Computed values

4H-SiC in P6<sub>3</sub>mc, Ir<sub>Si</sub>, 4H polytype, charge -1, spin 1, on the hexagonal site of Si, about Cs symmetry, nucleus: C with 4 Si at 1.87 to 1.89 Å, 4.77 Å from the atom with the most spin, mean of 2 alike by DD-PBE0 on HSE06 geometries (remark: the ground state is unsure) → isotropic ¹³C hyperfine coupling a 11.7 MHz, axial ¹³C hyperfine coupling b (A∥ = a + 2b) 0.87 MHz, net spin on the atom (in its Voronoi cell) 0.019 electrons
Pd<sub>2</sub>Si in P-62m, Nb diffusion by exchange with a vacancy, substitutional on the Pd site, paired with a Pd vacancy, chemical potentials limited by the elemental phases or spontaneous vacancy formation, competing compounds neglected by PBEsol on r2SCAN geometries (remark: the same calculation in r2SCAN missed its lab check; diffusion in real samples may be far faster) → activation energy of diffusion with equilibrium vacancies (Pd-rich) 3.47 eV, activation energy of diffusion with equilibrium vacancies (Si-rich) 2.32 eV
bare Co(0001) surface, C atom (in C2H5Zn; bonded to 2 H, C and Zn) of the adsorbed product of the step ZnEt2 → ZnEt* + Et*, adsorbed at an areal density of 1.19/nm² by RPBE ΔSCF on r2SCAN+rVV10 geometries (remark: its lab check passed, but had no case like this; the product may have lower forms; the hole is probably overscreened in this small cell) → core-level C 1s binding energy (from the Fermi level, calibrated to one measured line) 283.37 eV
interstitial H near the interface of pseudomorphic Ge on Si(001), 5.8 Å from interface 1 into the Ge, q = +1: bonded to 2 Ge, q = -1: bonded to 1 Ge by TASK (remark: one site in one model; one charge is only metastable; a charge may be bound only by the small cell; the same calculation in HSE06 missed its lab check) → transition level above valence band of Ge (0/-1) -0.26 eV
wurtzite ZnO in P63mc, C on O's site, charge +4, C relaxed off the site, like an interstitial beside a vacancy, no free-carrier scattering, 1e20 defects/cm³, averaged over directions by HSE06 (partly with r2SCAN force constants) + T-matrix and Boltzmann transport (remark: the same calculation in r2SCAN missed its lab check on dopants that give free carriers; the defect's scattering is probably a little low; from a small supercell, whose images affect the defect strongly; rough, as an atom is too loosely held to be harmonic; the force constants are rough) → lattice thermal conductivity at 300 K (with only the defect's force-constant change) 16.4 W/(m K)
gaseous Ti(SiCl2CH3)(CH3)Cp2 by ωB97X-D3(BJ) → dipole moment 5.64 D
monoclinic HfO<sub>2</sub>, Ti<sub>Hf</sub>-H<sub>i</sub>, charge 0, C1 symmetry, local vibrational mode: the 2nd highest of 3, a bend or wag of H across its bond to O by RPBE at r2SCAN's lattice → harmonic wavenumber 914 cm-1
shorted capacitor of wurtzite Al0.67Sc0.33N (0001) on Mo(110) and under Ti-ended TiN(111), 8 cation planes thick, ordered alloy with zigzag chains of the rarer cation, bcc Mo and rock-salt TiN strained to fit the film, abrupt single-domain model, polarized away from the top interface by PBEsol on r2SCAN+rVV10 geometries (remark: not checked against measurements; the top electrode is strained by up to 5.6%) → out-of-plane electric field in the film (negative if it opposes the polarization) 3.9 MV/cm
Si<sub>32</sub>P<sub>4</sub>O<sub>74</sub> model of phosphosilicate glass with one phosphorus atom per eight silicon atoms, reaction P-O + HBr → P-Br + H-O of one molecule with one P-O bond, one site chosen for a low-lying TS, d(P–O) = 1.6 Å, ∠P–O–P = 133°, 4 O on the attacked P, 2 P on the leaving O by r2SCAN on r2SCAN+rVV10 geometries (remark: not checked against measurements; the glass is a bond-switching model) → energy of the molecule beside the bond before it reacts (relative to the free gas and the empty glass) 0.26 eV
Si2N2O in Cmc21, Sb on Si's site, net spin 0 μB at charge +1 and 1 μB at charge 0 by DD-r2SCAN → mass-weighted displacement ΔQ between the charge states (+1/0) 4.25 amu^½ Å, largest displacement of an atom between the charge states (+1/0) 0.55 Å
amorphous indium gallium zinc oxide with an atomic ratio of In:Ga:Zn = 1:3:2, In atom (bonded to 6 O; 3.65 Å from the defect) at an O vacancy (charge 0; the missing O was bonded to 3 Ga; nearest metals Ga at 1.6 Å, Ga at 2.5 Å, Zn at 2.6 Å, Ga at 2.6 Å and Ga at 3.3 Å) by HSE06 on r2SCAN geometries (remark: such values missed their lab check, which had only other elements; a learned potential made the glass) → quadrupole coupling C_Q of ¹¹⁵In -192 MHz
transition state of the gas-phase ligand exchange Ir(hfac)(CO)2 + Zn(C2H5)2 → Ir(C2H5)(CO)2 + Zn(C2H5)(hfac), singlet path; hfac: hexafluoroacetylacetonate by ωB97X-D3(BJ) → magnitude of the imaginary frequency 131 cm-1, Ir-Zn distance (additional bond between the two reactants) 2.56 Å, Ir-Zn Mayer bond order (additional bond between the two reactants) 0.25, total Hirshfeld charge on the first reactant's atoms -0.02 e
aqueous cleavage of the Si-Si bond of Si(OH)-Si at a corner of a ten-atom cage cut from silicon and capped with H, as on a (111) face (a cluster model of silicon) by water (helped by NH3), direct reaction in 1 M etchant without forming an adduct, 3 extra explicit solvent waters by ωB97M-V/SMD//B3LYP-D4 (remark: this method missed its lab check) → Gibbs energy barrier at 25 °C (largest rise from the reactants or any minimum reached first) 57.3 kJ/mol, log10 of the Eyring rate per bond in s⁻¹ (25 °C, 1 mol/L of etchant) 2.8, log10 of the second-order Eyring rate constant per bond in L mol⁻¹ s⁻¹ (25 °C, dilute limit) 2.8
Ge, Hg<sub>Ge</sub>, at the measured lattice, charge -1, spin 1/2, about Cs symmetry, nucleus: Ge with 3 Ge at 2.42 to 2.44 Å and 1 Hg at 2.59 Å, with the most spin by DD-PBE0 on HSE06 geometries (remark: probably depends on the cell's size; sensitive to the k-mesh; the isotropic part lacks core polarization) → isotropic ⁷³Ge hyperfine coupling a -28.3 MHz, axial ⁷³Ge hyperfine coupling b (A∥ = a + 2b) -9.02 MHz
splitting of the Si–Si bond of the SiGe model cluster SiF<sub>3</sub>-Si(SiH<sub>3</sub>)<sub>2</sub>GeH<sub>3</sub> in water with HF<sub>2</sub>⁻ as the etching species, 3 additional explicit water molecules, 1 M etchant, associative mechanism by LC-ωPBE-D3(BJ)/SMD//B3LYP-D4 (remark: this method missed its lab check) → Gibbs energy of the product complex relative to the separated reactants (25 °C) -122.1 kJ/mol
non-crystalline In-Zn oxide of metal composition In:Zn = 5:1, O atom (neighbours In at 2.13 Å (which has 5 O), In at 2.16 Å (5 O), In at 2.20 Å (6 O), In at 2.42 Å (6 O); 3.38 Å from the defect) at an O vacancy holding two H (charge 0; as two H on metals; the missing O was bonded to 2 In and 1 Zn; nearest metals Zn at 2.0 Å, In at 2.2 Å, In at 2.5 Å, Zn at 2.7 Å and In at 3.5 Å) by r2SCAN ΔSCF (remark: not checked against measurements; a learned potential made the glass; includes a lasting rearrangement of the glass) → core-level O 1s binding-energy shift (relative to its element's mean in the defect-free film) -0.10 eV
non-crystalline In-Zn oxide of metal composition In:Zn = 2:1, O atom (bonded to 2 In and 2 Zn; 2.60 Å from the defect) at two interstitial H from a split H2 (charge 0; as one H on metal and a hydroxyl; the metals nearest to either H are Zn at 1.8 Å, In at 2.0 Å, Zn at 2.5 Å, In at 2.6 Å and In at 2.6 Å) by r2SCAN meta-GGA (remark: not checked against measurements; a learned potential made the glass; with the core hole its sign may differ) → initial-state O 1s binding-energy shift (relative to its element's mean in the defect-free film) -0.21 eV, initial-state O 1s binding-energy shift (relative to the same atom without the defect) -0.27 eV
the reaction H2* → 2 H* on Ir(211) precovered with 9.1 H per nm², 1.09 nm² cell by RPBE//rev-vdW-DF2 (remark: a stray imaginary mode, so a lower structure may lie near; the saddle is mainly another motion than the bond's breaking; the clean surface's value is doubtful) → energy of the transition state less that on the clean surface, both relative to the gas 0.02 eV
amorphous indium gallium zinc oxide with an atomic ratio of In:Ga:Zn = 4:1:1, In atom (bonded to 6 O; 3.52 Å from the defect) at an O vacancy with one H 3.2 Å away (charge -1; as H on metal; the missing O was bonded to 2 In, 1 Ga and 1 Zn; the metals nearest to the vacant site are Ga at 1.5 Å, In at 1.9 Å, In at 2.1 Å, Ga at 3.7 Å and In at 3.8 Å) by r2SCAN meta-GGA (remark: such values missed their lab check, which had only other elements; a learned potential made the glass; it may ionize in a larger cell; metals trap two of the electrons, and in HSE06 such forms are almost never as stable as charge +1; includes a lasting rearrangement of the glass) → quadrupole coupling C_Q of ¹¹⁵In 96 MHz, field-gradient asymmetry η 0.42
tetragonal rutile SnO<sub>2</sub>, Y<sub>Sn</sub>, charge 0, spin 1/2, about Cs symmetry, nucleus: Sn with 6 O at 2.03 to 2.08 Å, 4.96 Å from the atom with the most spin, mean of 2 alike by DD-PBE0 on HSE06 geometries (remark: the isotropic part lacks core polarization) → isotropic ¹¹⁹Sn hyperfine coupling a 12.3 MHz, axial ¹¹⁹Sn hyperfine coupling b (A∥ = a + 2b) -0.71 MHz
SiClCH3* → CH3* + SiCl* step on the Ni/Si-terminated NiSi(010) slab (bulk axes ordered b < a < c) by harmonic transition-state theory on rev-vdW-DF2 (remark: this method missed its lab check on barriers) → log10 of the forward rate constant in s⁻¹ (200 °C) 5.0, log10 of the forward rate constant in s⁻¹ (300 °C) 6.3, log10 of the forward rate constant in s⁻¹ (400 °C) 7.3, log10 of the backward rate constant in s⁻¹ (300 °C, per site at unit coverages) 3.9
CH<sub>2</sub>CH<sub>2</sub>OH(ad) on a Ru(0001) slab preloaded with 2.5 acac ligands per nm², 1.59 nm² cell, acac: acetylacetonate by optB88-vdW//rev-vdW-DF2 (remark: the same calculation in rev-vdW-DF2 missed its lab check on clean surfaces; the clean surface's cell may differ in width) → change in adsorption energy from the clean surface (positive if weaker) 0.20 eV
amorphous ZrO<sub>2</sub>/amorphous Al<sub>2</sub>O<sub>3</sub> heterostructure, Al atom (bonded to 3 O at 1.79 to 1.94 Å; 1.6 Å from the defect's centre; 4.1 Å into the amorphous Al2O3 from the interface) at an O vacancy (charge 0; 3.0 Å into the amorphous Al2O3 from the interface) in a stack by PBEsol ΔSCF on HSE06 geometries (remark: atoms' shifts narrowly missed their lab check; one small model of the interface; the frozen core made Al's shifts 12% off in test molecules) → core-level Al 2p binding-energy shift (relative to the same atom without the defect) -1.01 eV, initial-state part of the Al 2p shift (relative to the same atom without the defect) -0.30 eV, final-state (screening) part of the Al 2p shift (relative to the same atom without the defect) -0.71 eV
Si diffusion along the coincidence interface of Ir(111) with Si-terminated 3C-SiC(111), near-coincidence 4:3 cell, rotated through 30°, SiC layer under 1.9% and 1.9% in-plane strain by GGA-PBEsol (remark: the same calculation in r2SCAN missed its lab check; an idealized interface) → activation energy including any defect formation (along [-101]) 3.55 eV, activation energy including any defect formation (along [1-21]) 3.55 eV, activation energy in the easiest direction minus the bulk's -0.06 eV, activation energy in the easiest direction minus the bulk's, plus the segregation energy -0.54 eV